DFT results

compound  system  method  number of unpaired spins in charge state -3
m-ZrO2  Co_Zr defect  r2SCAN with HSE06 band edges  2